reaction Mo(PhEt)2* → Mo(cyclo[C(CHCH3)CHCHCHCHCH])(PhEt)* + H* on Mo(110) precovered with 9.1 O per nm², 1.75 nm² cell, PhEt: ethylbenzene
functional: optB88-vdW//rev-vdW-DF2
remark: the same calculation in rev-vdW-DF2 missed its lab check on clean surfaces' barriers
reverse activation barrier from the separately adsorbed products: 2.34 eV

Si₂H₆(ads) → 2 SiH₃(ads) on Ru(0001) with 5.9 preadsorbed O atoms per nm², 1.02 nm² cell
functional: optB88-vdW//rev-vdW-DF2
remark: the same calculation in rev-vdW-DF2 missed its lab check on clean surfaces' barriers
reverse activation barrier from the separately adsorbed products: 0.76 eV
energy of the transition state relative to the gas-phase reactant: -2.94 eV